Within PET-OMat-S (machine-learned potential), TiCoSi in P-62m (uniaxial [1-100] strain of -1%) is found to have a V/N of 13 Å³/atom.